First-principles data

HfO₂(001) (monoclinic, fluorinated, bridging F: 7.6 nm⁻²), C atom (in C5HF6O2; bonded to O and 2 C; one of 2 alike) of reacted hexafluoroacetylacetone (enol) (split into C5HF6O2 (on Hf) and H (on O)), θ = 0.95 nm⁻² by r2SCAN+rVV10 (remark: one of several forms of this termination; the surface is metastable, as it has a lower form; other products may be lower) -> bond length C-O 1.26 Å, shortest bond length C-C 1.39 Å, longest bond length C-C 1.54 Å, height above the adsorbate-free surface's top heavy atom 2.1 Å
HfZrO4 (Pc), C on O's site next to Mg on Hf's site, polar orthorhombic phase, Hf and Zr in alternate (001) planes, charge -2, at a 3-fold site of O, C1 symmetry by r2SCAN meta-GGA -> bond length C-O (at the defect) 1.518 Å, net spin moment 0 μB